Computed values

| Crystal | Space group | Case | Functional | VBM depth below vacuum [eV] |
|---|---|---|---|---|
| Ba₃GeO | Pnma | (0 0 1) face, top layer 2 Ba, then Ba, from the bulk band edges | r2SCAN+rVV10 | 1.89 |